* orthorhombic Co4 Ir1 Rh2 in No. 44: MACE-MPA-0 (machine-learned potential) excess enthalpy over a mechanical mixture of Imm2 Ir3Co4 and Imm2 Rh3Co4 -2.748 meV/atom